Computed values

We ran DD-PBE0 on HSE06 geometries on the nitrogen vacancy (VN) in wurtzite AlN (charge -2, spin 1/2, about Cs symmetry, nucleus: Al with 3 N at 1.93 to 1.96 Å, 2.74 Å from the atom with the most spin) (remark: rough, as it's sensitive to the k-mesh; the isotropic part lacks core polarization) and found that its ²⁷Al isotropic hyperfine coupling constant is 32.1 MHz and its b(²⁷Al) = (A∥ − A_iso)/2 is -4.70 MHz.
We ran PBEsol on HSE06 geometries on indium at the aluminum position (InAl) in α-Al2O3 (charge +1, spin 1/2, about C1 symmetry, nucleus: Al with 6 O at 1.85 to 1.97 Å, 3.23 Å from the atom with the most spin) (remark: the isotropic part lacks core polarization) and found that its ²⁷Al isotropic hyperfine coupling constant is -5.13 MHz and its b(²⁷Al) = (A∥ − A_iso)/2 is 0.45 MHz.